Computed values

GeBiSbTe₄ (C2/m), sheet, 2 layers thick by hybrid DFT (HSE06) => ionization potential 4.87 eV
2H-WTe₂, sheet, 2 layers thick by rev-vdW-DF2 => ionization potential 4.86 eV